First-principles data

- γ-GdH3: r2SCAN electronic density of states near the Fermi level (within about 0.4 eV) 0.011 states/eV per atom, maximum atom-resolved spin moment 6.772 μB
- Mn4FeGe3 (P-31m), neutral iron on the germanium site (FeGe), supercell of 32 atoms: HSE03 electronic density of states near the Fermi level (within about 0.4 eV) 0.330 states/eV per atom, spin polarization near the Fermi level -26.26 %, total spin moment m_s of the cell 69.56 μB, maximum atom-resolved spin moment 3.935 μB